Cd3Si6P8 in P4332 was studied in r2SCAN+rVV10, where its net moment equals 0.00 μB per atom.

Within GGA-PBEsol, Ru2NaP2 in I4/mmm is found to have a resistivity at 300 K of 29.2 μΩ cm.

K2ZnSb4 in I-42d was studied in GGA-PBE, where its computed band gap equals 0.77 eV.

antiperovskite Rb3AuO in Pm-3m was studied in HSE, where its computed least direct gap equals 1.14 eV, its density equals 4.54 g/cm³ and its energy above competing phases equals 11 meV/atom.